First-principles data

compound; space group; theory; result
LaTiSbO6; P312; r2SCAN; "EFG tensor eigenvalue Vzz for O 5.99 ×10²¹ V/m²; ηQ(O) 0.37; magnitude of CQ(O) 3.71 MHz; max. NQR freq. (O) 1.08 MHz"
DyCoSn; Pnma; r2SCAN; formation energy -0.51 eV per atom